According to MVS, a freestanding sheet of Nb1 Rh1 Se2 Te2 (space group Pm, no. 6) (2 layers) (remark: doubtful) has a work function Φ of 5.5 eV.

At the r2SCAN+D3(BJ) level, the (10-11) surface of Cu7Al6 (space group R-3m) (8.3 Å film) shows a work function Φ of 4.6 eV.